DFT results

Q: What does HISS give for a vacant Si site near the interface between a SiO$_{2}$ overlayer and Si$_{0.75}$Ge$_{0.25}$(110) constrained to the in-plane lattice of Si (depth in Si$_{0.75}$Ge$_{0.25}$ = 6.7 Å relative to interface 1, first-shell neighbours 2×Ge, 2×Si) (remark: one site in one model; shallow levels aren't counted)?
A: The stable defect charge at E$_{F}$ − E$_{V}$ = 0, with E$_{V}$ that of Si$_{0.75}$Ge$_{0.25}$ is 0.00 e and the charge state with the lowest formation energy for E$_{F}$ at the CBM of Si$_{0.75}$Ge$_{0.25}$ is -2 e.